Calculated properties

gallium nitride (GaN), interstitial platinum atom (Pt_i), charge +1, spin 1/2, about C1 symmetry, nucleus: Ga with 4 N at 1.92 to 1.98 Å and 1 Pt at 2.65 Å, 2.65 Å from the atom with the most spin by DD-PBE0 on HSE06 geometries (remark: the sign means little, as η is near 1) => e²qQ/h for ⁶⁹Ga 17.9 MHz